{"formula": "BaHfW2O6", "sg": "Amm2", "xc": "r2SCAN meta-GGA", "mass density [g cm⁻³]": 8.86, "energy relative to competing phases [meV atom⁻¹]": 231, "cohesive energy per atom [eV/atom]": 6.77}
{"formula": "Ti4Fe9Ga3", "sg": "Pm-3m", "xc": "r2SCAN meta-GGA", "mass density [g cm⁻³]": 7.13, "energy relative to competing phases [meV atom⁻¹]": 74, "cohesive energy per atom [eV/atom]": 4.52, "density of states at the Fermi level [per eV per atom]": 0.67}
{"formula": "MgAs2O6", "sg": "C2/c", "xc": "r2SCAN meta-GGA", "mass density [g cm⁻³]": 3.90, "energy relative to competing phases [meV atom⁻¹]": 28, "cohesive energy per atom [eV/atom]": 4.46}
{"formula": "CmZn15GaGe15As24P8", "sg": "P1", "xc": "r2SCAN meta-GGA", "mass density [g cm⁻³]": 5.21, "cohesive energy per atom [eV/atom]": 3.11}